Computed values

Crystal	Space group	Theory	Remark	κ_lat along the a axis at 300 K from the phonon Boltzmann equation in r2SCAN [W m-1 K-1]	Lattice contribution to the thermal conductivity along b at 300 K (Boltzmann transport, r2SCAN meta-GGA) [W m-1 K-1]	r2SCAN BTE lattice thermal conductivity along c at 300 K [W m-1 K-1]	Tr(κ_L)/3 of the isotopically pure material at 300 K (BTE, r2SCAN functional) [W m-1 K-1]	Lattice thermal conductivity along the most conductive direction at 300 K (BTE, r2SCAN) [W m-1 K-1]
ZnRuO4	P2/c	DFT (r2SCAN)	without scattering by spins	4.30	3.49	7.51	5.16	7.53